Computed values

We ran r2SCAN+rVV10 on VSn3S7Te [P3m1] and found that its net spin moment is 0.1 μB/atom.
We ran WC on tetragonal SrRhHgGa2 [P4/mmm] (fixed SrCoHgGa2 cell) and found that its density of electronic states g(E) within roughly 0.2 eV on either side of the Fermi level is 0.491 states/eV per atom.
We ran GFN1-xTB (tight binding) on 4H-Si [P63/mmc] and found that its elastic stiffness constant C44 is 37.92 GPa, its Poisson's ratio from the Hill-averaged bulk and shear moduli is 0.270, its empirically predicted hardness H_V is 6.873 GPa, its aggregate compressional wave velocity V_P is 8.248 km s⁻¹, its transverse acoustic velocity v_T in polycrystalline form is 4.633 km s⁻¹ and its θ_D from elastic constants is 547.9 K. In experiments on Si (Fd-3m), the longitudinal speed of sound is 9.2 km/s and the transverse speed of sound is 5.35 km/s (298 K, isotropic average from elastic moduli). In experiments on Si (cubic, Fd-3m), the Knoop hardness is 1150 kgf/mm² (298 K). In experiments on Si (diamond, Fd-3m), the Debye temperature is 650 K. In experiments on Si (phase not stated), the Poisson's ratio is 0.22 (isotropic average).
When Pb3Ge5Se2Te6 [Cm] (-1% uniaxial strain along [100]) is calculated with PBEsol, the calculated smallest direct gap is 0.249 eV.